DFT-LDA run on TiNi2Cu [P4/mmm] (remark: doubtful: it includes the strain energy of another functional's geometry) finished: formation energy = -0.3 eV per atom
RPA@r2SCAN run on ordered SrSe₀.₅Te₀.₅ [R3̄m] finished: formation energy = -2.2 eV per atom
r2SCAN+rVV10 run on Ti₄CuAl₃ [P4/mmm] (remark: doubtful: it includes the strain energy of another functional's geometry) finished: formation energy = -0.4 eV per atom
PET-OMAD-S (machine-learned potential) run on NbCd₃ [Pm3̄m] finished: formation energy = 0.1 eV per atom
HSE06 hybrid DFT run on GaAl3As3Sb [Cm] finished: formation energy = -0.5 eV per atom
MACE-MPA-0 (machine-learned potential) run on Sr2Zn2GeSn [P-6m2] finished: formation energy = -0.5 eV per atom
GGA-PBEsol run on ordered Hf₀.₅Zr₀.₅TaV₂Ge₂ [I4mm] finished: formation energy = -0.6 eV per atom
RPA@r2SCAN run on TiVN [P3m1] finished: formation energy = -1.1 eV per atom
DFT-LDA run on Na2Mg2PAs [P4mm] (remark: doubtful: it includes the strain energy of another functional's geometry) finished: formation energy = -0.7 eV per atom
r2SCAN+D3(BJ)-ATM run on Hf₃S₃Se₂Te [P3m1] finished: formation energy = -1.6 eV per atom
MACE-MPA-0 (machine-learned potential) run on CoNi2Ga [P4/mmm] finished: formation energy = -0.2 eV per atom
rMS-RPBEl run on CoAgSn₄ [P4/mmm] finished: formation energy = 0.0 eV per atom
BEEF-vdW run on CaBi₂HfO₆ [R3] finished: formation energy = -2.3 eV per atom
r2SCAN+SOC run on YCdCu [I4mm] finished: formation energy = -0.2 eV per atom
GGA-PBEsol run on Ge₂Si₃C₂ [R3m] finished: formation energy = 0.4 eV per atom
DFT-LDA run on ordered AgZnAl₀.₅Ga₀.₅Se₃ [P1] (remark: doubtful: it includes the strain energy of another functional's geometry) finished: formation energy = -0.5 eV per atom
DFT-LDA run on Pt₅Zn₃ [R3̄m] (remark: doubtful: it includes the strain energy of another functional's geometry) finished: formation energy = -0.4 eV per atom
HSE06 hybrid DFT run on ZrTiPt [I4mm] (remark: doubtful: it includes the strain energy of another functional's geometry) finished: formation energy = -0.8 eV per atom
r2SCAN meta-GGA run on HfNiSi [I4/mmm] finished: formation energy = -0.8 eV per atom
BLYP run on ordered K₁.₅Na₀.₅ZnSe₂ [Cm] (remark: doubtful: it includes the strain energy of another functional's geometry) finished: formation energy = -1.1 eV per atom
WC run on MgZnS2 [Pmc21] (remark: doubtful: it includes the strain energy of another functional's geometry) finished: formation energy = -1.1 eV per atom
PET-OMat-S (machine-learned potential) run on Sc₂In₂BN₅ [R3m] finished: formation energy = -0.3 eV per atom
MACE-MPA-0 (machine-learned potential) run on Ba2MgPd [R3m] finished: formation energy = -0.4 eV per atom
DFT-LDA run on Mg₂La₂CuAgP₄ [Cm] (remark: doubtful: it includes the strain energy of another functional's geometry) finished: formation energy = -0.9 eV per atom
GGA-PBEsol run on KNbSe₂ [P6₃/mmc] finished: formation energy = -1.0 eV per atom
GGA-PBEsol run on YCuTl₅ [P4/mmm] finished: formation energy = -0.1 eV per atom
r2SCAN meta-GGA run on ordered Mg₀.₅Zn₀.₅SiSb₂ [I4̄] finished: formation energy = -0.1 eV per atom
rSCAN run on TiV2N [P4/nmm] (remark: doubtful: it includes the strain energy of another functional's geometry) finished: formation energy = -1.0 eV per atom
r2SCAN+D3(BJ)-ATM run on BiGaSb₂S₆ [R3m] finished: formation energy = -0.4 eV per atom
r2SCAN+D3(BJ) run on PbSiC [Imm2] finished: formation energy = 0.9 eV per atom
r2SCAN meta-GGA run on ScAgTe₂ [P4̄2₁m] finished: formation energy = -0.9 eV per atom
HSE06 hybrid DFT run on BaMgS₂ [Cmcm] finished: formation energy = -1.9 eV per atom